Simulation summary

## Cl substituting for Ni at the coincidence interface of Si-terminated NiSi2(111) with N-terminated TiN(111), most stable site, one solute atom per 0.88 nm², matched at 7:12 surface cells, rotated by 10.9°, TiN strained by -2.8% and -2.8%
r2SCAN results
remark: an idealized interface, with no sites tried inside the TiN
smallest Cl-Si spacing around the Cl solute: 2.33 Å
smallest Cl-N spacing around the Cl solute: 2.92 Å
QTAIM charge of the Cl solute: -0.79 e
Voronoi cell volume of the Cl solute: 19.4 Å3